DFT results

When CaTiB2O6 (R-3) (temperature: 300) is calculated with Boltzmann equation in PET-MAD, on a structure that the potential relaxed and DFT didn't, the mean phonon thermal conductivity κph at 300 K from the Peierls-Boltzmann equation with a learned interatomic potential is 8.74 W/m-K, the κL along the highest-κL direction (BTE, MLIP, 300 K) is 9.81 W/m-K, the lattice thermal conductivity along the least conductive direction at 300 K (BTE, machine-learned potential) is 6.59 W/m-K, the highest-to-lowest directional ratio of lattice thermal conductivity κl at 300 K obtained by solving the BTE with a machine learning potential (MLP) is 1.49, the MLIP-BTE average κ_lat at 300 K with no isotope scattering is 8.86 W/m-K and the MLIP-BTE average phonon linewidth normalized by frequency at 300 K is 1.49 %.

When BeFe2O4 (Pnma) (temperature: 300) is calculated with Boltzmann equation in PET-OMat, on a structure that the potential relaxed and DFT didn't (remark: without scattering by spins), the mean phonon thermal conductivity κph at 300 K from the Peierls-Boltzmann equation with a learned interatomic potential is 11.00 W/m-K, the κL along the highest-κL direction (BTE, MLIP, 300 K) is 12.87 W/m-K, the lattice thermal conductivity along the least conductive direction at 300 K (BTE, machine-learned potential) is 9.28 W/m-K, the highest-to-lowest directional ratio of lattice thermal conductivity κl at 300 K obtained by solving the BTE with a machine learning potential (MLP) is 1.39, the MLIP-BTE average κ_lat at 300 K with no isotope scattering is 11.03 W/m-K and the BTE-calculated a-axis lattice thermal conductivity κL at T = 300 K using a machine learning potential (MLP) is 9.28 W/m-K.

We ran Boltzmann equation in PET-MAD, on a structure that the potential relaxed and DFT didn't on Ca3BaSiN4 (I41/a) (temperature: 300) and found that its mean phonon thermal conductivity κph at 300 K from the Peierls-Boltzmann equation with a learned interatomic potential is 1.24 W/m-K, its κL along the highest-κL direction (BTE, MLIP, 300 K) is 1.37 W/m-K, its lattice thermal conductivity along the least conductive direction at 300 K (BTE, machine-learned potential) is 1.18 W/m-K, its highest-to-lowest directional ratio of lattice thermal conductivity κl at 300 K obtained by solving the BTE with a machine learning potential (MLP) is 1.16, its MLIP-BTE average κ_lat at 300 K with no isotope scattering is 1.24 W/m-K and its MLIP-BTE average phonon linewidth normalized by frequency at 300 K is 2.47 %.

When YLuO2S (P3m1) (temperature: 300) is calculated with Boltzmann equation in PET-MAD, on a structure that the potential relaxed and DFT didn't, the mean phonon thermal conductivity κph at 300 K from the Peierls-Boltzmann equation with a learned interatomic potential is 12.29 W/m-K, the κL along the highest-κL direction (BTE, MLIP, 300 K) is 13.81 W/m-K, the lattice thermal conductivity along the least conductive direction at 300 K (BTE, machine-learned potential) is 9.23 W/m-K, the highest-to-lowest directional ratio of lattice thermal conductivity κl at 300 K obtained by solving the BTE with a machine learning potential (MLP) is 1.50, the MLIP-BTE average κ_lat at 300 K with no isotope scattering is 12.32 W/m-K and the MLIP-BTE average phonon linewidth normalized by frequency at 300 K is 1.16 %.

We ran Boltzmann equation in PET-MAD, on a structure that the potential relaxed and DFT didn't on mercury telluride (HgTe) (F-43m) (temperature: 300) and found that its mean phonon thermal conductivity κph at 300 K from the Peierls-Boltzmann equation with a learned interatomic potential is 1.40 W/m-K, its κL along the highest-κL direction (BTE, MLIP, 300 K) is 1.40 W/m-K, its lattice thermal conductivity along the least conductive direction at 300 K (BTE, machine-learned potential) is 1.40 W/m-K, its highest-to-lowest directional ratio of lattice thermal conductivity κl at 300 K obtained by solving the BTE with a machine learning potential (MLP) is 1.00, its MLIP-BTE average κ_lat at 300 K with no isotope scattering is 1.41 W/m-K and its MLIP-BTE average phonon linewidth normalized by frequency at 300 K is 6.98 %. As measured, it has a thermal conductivity of 0.02 W/(cm K).

We ran Boltzmann equation in PET-MAD, on a structure that the potential relaxed and DFT didn't on HfZnN2 (P3m1) (temperature: 300) and found that its mean phonon thermal conductivity κph at 300 K from the Peierls-Boltzmann equation with a learned interatomic potential is 11.04 W/m-K, its κL along the highest-κL direction (BTE, MLIP, 300 K) is 11.95 W/m-K, its lattice thermal conductivity along the least conductive direction at 300 K (BTE, machine-learned potential) is 9.23 W/m-K, its highest-to-lowest directional ratio of lattice thermal conductivity κl at 300 K obtained by solving the BTE with a machine learning potential (MLP) is 1.29, its MLIP-BTE average κ_lat at 300 K with no isotope scattering is 11.20 W/m-K and its MLIP-BTE average phonon linewidth normalized by frequency at 300 K is 2.87 %.

We ran Boltzmann equation in PET-MAD, on a structure that the potential relaxed and DFT didn't on Al2AgAsSe2 (I-4m2) (temperature: 300) and found that its mean phonon thermal conductivity κph at 300 K from the Peierls-Boltzmann equation with a learned interatomic potential is 2.72 W/m-K, its κL along the highest-κL direction (BTE, MLIP, 300 K) is 3.38 W/m-K, its lattice thermal conductivity along the least conductive direction at 300 K (BTE, machine-learned potential) is 1.40 W/m-K, its highest-to-lowest directional ratio of lattice thermal conductivity κl at 300 K obtained by solving the BTE with a machine learning potential (MLP) is 2.42, its MLIP-BTE average κ_lat at 300 K with no isotope scattering is 2.74 W/m-K and its MLIP-BTE average phonon linewidth normalized by frequency at 300 K is 2.43 %.

We ran Boltzmann equation in PET-MAD, on a structure that the potential relaxed and DFT didn't on Ni3Ca2O8 (C2/m) (temperature: 300) and found that its mean phonon thermal conductivity κph at 300 K from the Peierls-Boltzmann equation with a learned interatomic potential is 15.12 W/m-K, its κL along the highest-κL direction (BTE, MLIP, 300 K) is 17.73 W/m-K, its lattice thermal conductivity along the least conductive direction at 300 K (BTE, machine-learned potential) is 10.92 W/m-K, its highest-to-lowest directional ratio of lattice thermal conductivity κl at 300 K obtained by solving the BTE with a machine learning potential (MLP) is 1.62, its MLIP-BTE average κ_lat at 300 K with no isotope scattering is 15.39 W/m-K and its MLIP-BTE average phonon linewidth normalized by frequency at 300 K is 0.80 %.

When GdLaO2 (R-3m) (temperature: 300) is calculated with Boltzmann equation in PET-OMat, on a structure that the potential relaxed and DFT didn't (remark: without scattering by electrons or spins; metallic, and in good metals electrons carry most of the heat; the lattice part leaves out scattering by electrons, so may be too high), the mean phonon thermal conductivity κph at 300 K from the Peierls-Boltzmann equation with a learned interatomic potential is 17.12 W/m-K, the κL along the highest-κL direction (BTE, MLIP, 300 K) is 19.07 W/m-K, the lattice thermal conductivity along the least conductive direction at 300 K (BTE, machine-learned potential) is 13.21 W/m-K, the highest-to-lowest directional ratio of lattice thermal conductivity κl at 300 K obtained by solving the BTE with a machine learning potential (MLP) is 1.44, the MLIP-BTE average κ_lat at 300 K with no isotope scattering is 17.92 W/m-K and the BTE-calculated a-axis lattice thermal conductivity κL at T = 300 K using a machine learning potential (MLP) is 19.07 W/m-K.

We ran Boltzmann equation in PET-MAD, on a structure that the potential relaxed and DFT didn't on BeZnO2 (Pna21) (temperature: 300) and found that its mean phonon thermal conductivity κph at 300 K from the Peierls-Boltzmann equation with a learned interatomic potential is 20.93 W/m-K, its κL along the highest-κL direction (BTE, MLIP, 300 K) is 22.83 W/m-K, its lattice thermal conductivity along the least conductive direction at 300 K (BTE, machine-learned potential) is 18.36 W/m-K, its highest-to-lowest directional ratio of lattice thermal conductivity κl at 300 K obtained by solving the BTE with a machine learning potential (MLP) is 1.24, its MLIP-BTE average κ_lat at 300 K with no isotope scattering is 22.20 W/m-K and its MLIP-BTE average phonon linewidth normalized by frequency at 300 K is 0.96 %.

When potassium nickel(IV) periodate (KNiIO6) (P312) (temperature: 300) is calculated with Boltzmann equation in PET-OMat, on a structure that the potential relaxed and DFT didn't, the mean phonon thermal conductivity κph at 300 K from the Peierls-Boltzmann equation with a learned interatomic potential is 6.72 W/m-K, the κL along the highest-κL direction (BTE, MLIP, 300 K) is 9.45 W/m-K, the lattice thermal conductivity along the least conductive direction at 300 K (BTE, machine-learned potential) is 1.26 W/m-K, the highest-to-lowest directional ratio of lattice thermal conductivity κl at 300 K obtained by solving the BTE with a machine learning potential (MLP) is 7.48, the MLIP-BTE average κ_lat at 300 K with no isotope scattering is 6.79 W/m-K and the MLIP-BTE average phonon linewidth normalized by frequency at 300 K is 1.10 %.

When copper cadmium germanium sulfide (Cu2CdGeS4) (Pmn21) (temperature: 300) is calculated with Boltzmann equation in PET-MAD, on a structure that the potential relaxed and DFT didn't, the mean phonon thermal conductivity κph at 300 K from the Peierls-Boltzmann equation with a learned interatomic potential is 3.65 W/m-K, the κL along the highest-κL direction (BTE, MLIP, 300 K) is 3.93 W/m-K, the lattice thermal conductivity along the least conductive direction at 300 K (BTE, machine-learned potential) is 3.14 W/m-K, the highest-to-lowest directional ratio of lattice thermal conductivity κl at 300 K obtained by solving the BTE with a machine learning potential (MLP) is 1.25, the MLIP-BTE average κ_lat at 300 K with no isotope scattering is 3.71 W/m-K and the MLIP-BTE average phonon linewidth normalized by frequency at 300 K is 3.00 %.